Calculated properties

Compound; Symmetry; Case; Method; Remark; Highest Γ-point phonon frequency [cm⁻¹]
Zn3CdS3Se; #25; -; DFT-r2SCAN; without LO-TO splitting; 319
Li2GeO3; #36; -; DFT-PBEsol; without LO-TO splitting; 782
Sn3HfS3Se5; #156; +0.5% [11-20] uniaxial strain; r2SCAN+D3(BJ); without LO-TO splitting; 327
AlSc2K3Sb3H3; #146; -; PET-MAD-S 1.6+D3(BJ) (machine-learned potential); without LO-TO splitting; 1611